Calculated properties

PdNi₂ (space group P-3m1), neutral Ni-on-Pd antisite, 27-atom cell; PBE; average outward displacement of the defect's nearest neighbors: -0.031 angstrom; maximum host-atom displacement: 0.033 angstrom
WMo₃N₂ (space group Imm2); PBE; lattice parameter along the a axis: 4.210 angstrom; lattice parameter b: 4.235 angstrom; lattice parameter c: 8.222 angstrom; calculated density: 11.32 g/cm^3; average nearest-neighbour interatomic distance: 2.118 angstrom; minimum nearest-neighbour distance: 2.111 angstrom
2H-WTe₂, atomically thin sheet, 1 layer; r2SCAN+rVV10; valence band maximum below the vacuum level: 4.85 eV
YAlPAs (space group Pmm2), P-site S, 1 in 8; r2SCAN; substitutional energy: -0.84 eV
Pt₃TeSe₅ (space group P3m1), Se-site Bi (site 3 of 5), 1 in 20; r2SCAN+rVV10; density of states within about 0.4 eV of the Fermi energy: 0.285 states/eV per atom
CdS (space group P6₃mc), (10-10) surface, 3.6 Å film; WC; calculated minimum direct band gap: 2.110 eV [experimental value: bulk CdS (sphalerite, F-43m): band gap = 2.4 eV]
KNa₃Cu₄Mo₄N₈ (space group I-4m2); PET-OMAD-S (machine-learned potential); maximum phonon frequency at Γ (simulation cell): 531.1 cm^-1
chalcopyrite MgGeP₂, (110) surface, 8.2 Å film; SCAN (remark: doubtful: it includes the strain energy of another functional's geometry); surface energy γ: 0.84 J/m2
LiInS₂ (space group R3m); PBEsol; lattice parameter along the a axis: 3.758 angstrom; lattice parameter c: 19.98 angstrom; calculated density: 3.789 g/cm^3; average nearest-neighbour interatomic distance: 2.468 angstrom; minimum nearest-neighbour distance: 2.395 angstrom [experimental value: LiInS2 (Pna21): density = 3.52 g/cm³ (single crystal, as-grown, yellowish)]
TaWMo₂S₈ (space group P-6m2); PBE+D3(BJ) (remark: doubtful); density of states within about 0.4 eV of the Fermi energy: 0.174 states/eV per atom
alpha-GeSe (space group Pnma), atomically thin sheet, 2 layers; PBE (remark: doubtful); electron effective mass m*: 0.16 m0
Mg₅Pb (space group P-62m), (10-10) surface, 9.6 Å film; LDA (remark: doubtful); density of states within about 0.2 eV of the Fermi energy: 0.416 states/eV per atom